DFT results

We ran r2SCAN on Sb2SO6 [Ccce] and found that its atomic volume is 13 Å3/atom. We ran MACE-MPA-0 (machine-learned potential) on Ba2FePtO6 [Fm-3m] (biaxial ε_∥ = -0.8%, (110) plane) and found that its atomic volume is 13 Å3/atom.